AuSn$_4$Sb$_2$ (C2/m, no. 12), 119Sn Mössbauer effect by r2SCAN+rVV10 => mean isomer shift δ with respect to CaSnO$_3$ or SnO$_2$ 2.50 mm/s
Nd$_3$Au$_6$Sn$_5$ (Pmmn, no. 59), 119Sn Mössbauer effect by r2SCAN meta-GGA => mean isomer shift δ with respect to CaSnO$_3$ or SnO$_2$ 1.88 mm/s
EuSn$_3$I$_8$ (R-3m, no. 166), 119Sn Mössbauer effect by r2SCAN+rVV10 => mean isomer shift δ with respect to CaSnO$_3$ or SnO$_2$ 4.06 mm/s
Y$_4$IrSn$_3$ (Pmm2, no. 25), 119Sn Mössbauer effect by r2SCAN meta-GGA => mean isomer shift δ with respect to CaSnO$_3$ or SnO$_2$ 1.86 mm/s
Nd$_3$Ag$_4$Sn$_4$ (Immm, no. 71), 119Sn Mössbauer effect by r2SCAN meta-GGA => mean isomer shift δ with respect to CaSnO$_3$ or SnO$_2$ 1.77 mm/s
YCoSn$_2$ (P-1, no. 2), 119Sn Mössbauer effect by r2SCAN meta-GGA => mean isomer shift δ with respect to CaSnO$_3$ or SnO$_2$ 1.82 mm/s
Sr$_2$AgSn$_2$ (C2/m, no. 12), 119Sn Mössbauer effect by r2SCAN meta-GGA => mean isomer shift δ with respect to CaSnO$_3$ or SnO$_2$ 1.97 mm/s
Ba$_2$Au$_4$Sn$_3$Bi (P-4m2, no. 115), 119Sn Mössbauer effect by r2SCAN meta-GGA => mean isomer shift δ with respect to CaSnO$_3$ or SnO$_2$ 2.10 mm/s
La2Rh3AuSn4 (P-4m2), 119Sn Mössbauer spectrum by r2SCAN meta-GGA => mean isomer shift δ with respect to CaSnO$_3$ or SnO$_2$ 1.68 mm/s
ordered SnSe$_{0.5}$S$_{1.5}$ (Pmn2$_1$, no. 31), 119Sn Mössbauer effect by r2SCAN+rVV10 => mean isomer shift δ with respect to CaSnO$_3$ or SnO$_2$ 1.16 mm/s
Sr2Mg4Sn3Ge (P-4m2), 119Sn Mössbauer spectrum by r2SCAN meta-GGA => mean isomer shift δ with respect to CaSnO$_3$ or SnO$_2$ 1.93 mm/s
CeEuNi$_2$Sn$_4$ (Amm2, no. 38), 119Sn Mössbauer effect by r2SCAN meta-GGA => mean isomer shift δ with respect to CaSnO$_3$ or SnO$_2$ 1.81 mm/s
Ca$_2$IrSn$_8$ (P4/mmm, no. 123), 119Sn Mössbauer effect by r2SCAN meta-GGA => mean isomer shift δ with respect to CaSnO$_3$ or SnO$_2$ 2.43 mm/s
Sr2Ag3InSn4 (P-4m2), 119Sn Mössbauer spectrum by r2SCAN meta-GGA => mean isomer shift δ with respect to CaSnO$_3$ or SnO$_2$ 2.04 mm/s
Sc$_6$Rh$_2$Sn (Immm, no. 71), 119Sn Mössbauer effect by r2SCAN meta-GGA => mean isomer shift δ with respect to CaSnO$_3$ or SnO$_2$ 1.69 mm/s
Sr$_3$In$_2$Sn$_4$ (C2/m, no. 12), 119Sn Mössbauer effect by r2SCAN meta-GGA => mean isomer shift δ with respect to CaSnO$_3$ or SnO$_2$ 2.17 mm/s
Pd$_7$Sn$_3$ (C2/m, no. 12), 119Sn Mössbauer effect by r2SCAN meta-GGA => mean isomer shift δ with respect to CaSnO$_3$ or SnO$_2$ 1.60 mm/s
Lu5Sn3O (I4/mcm), 119Sn Mössbauer spectrum by r2SCAN meta-GGA => mean isomer shift δ with respect to CaSnO$_3$ or SnO$_2$ 1.73 mm/s
La$_3$RhSn$_3$ (C2/m, no. 12), 119Sn Mössbauer effect by r2SCAN meta-GGA => mean isomer shift δ with respect to CaSnO$_3$ or SnO$_2$ 1.92 mm/s
ZrCuSn$_2$ (P4/nmm, no. 129), 119Sn Mössbauer effect by r2SCAN meta-GGA => mean isomer shift δ with respect to CaSnO$_3$ or SnO$_2$ 1.86 mm/s
Ba$_3$Sn$_9$Bi$_2$ (Immm, no. 71), 119Sn Mössbauer effect by r2SCAN meta-GGA => mean isomer shift δ with respect to CaSnO$_3$ or SnO$_2$ 2.58 mm/s
Sn$_3$O$_2$F$_2$ (Pnma, no. 62), 119Sn Mössbauer effect by r2SCAN+rVV10 => mean isomer shift δ with respect to CaSnO$_3$ or SnO$_2$ 3.03 mm/s
Sr5Ca2Sn3N2 (Cmmm), 119Sn Mössbauer spectrum by r2SCAN meta-GGA => mean isomer shift δ with respect to CaSnO$_3$ or SnO$_2$ 1.98 mm/s
Sr2Pt2GaSn3 (Cm), 119Sn Mössbauer spectrum by r2SCAN meta-GGA => mean isomer shift δ with respect to CaSnO$_3$ or SnO$_2$ 2.02 mm/s